DFT results

Calculations on MnFeNi2 (P4/mmm) with r²SCAN yield a gravimetric F2 uptake in the first step of 14.3 %.